Computed values

With r2SCAN+rVV10, we obtain for CrS₂ (space group R3̄m) a site moments (Cr) of 2.52 μB and a site moments (S) of -0.17 μB.
Calculations on Sr₂CuGe (space group P2₁/m) with r²SCAN yield a site moments (Ge) of 0.03 μB.
Calculations on Cs₂KCu₂Br₆ (space group C2/m) with r2SCAN+rVV10 yield a site moments (Cu) of 0.30 μB.
Calculations on Fe₄Co₈Al₃Si (space group R3̄m) with r²SCAN yield a site moments (Si) of -0.04 μB.
Calculations on Ni₂IrSe₄ (space group Imma) with r²SCAN yield a site moments (Ir) of 0.06 μB.
With r²SCAN, we obtain for TaW₂Fe₉ (space group R3̄m) a site moments (Ta) of -0.50 μB and a site moments (W) of -0.08 μB.
Calculations on CuNpCl₅ (space group C2/c) with r2SCAN+U+rVV10 yield a site moments (Cu) of -0.04 μB and a site moments (Np) of 2.88 μB.
Calculations on AcMn₂O₆ (space group P3̄1m) with r2SCAN+U yield a site moments (Mn) of 2.47 μB and a site moments (O) of -0.11 μB.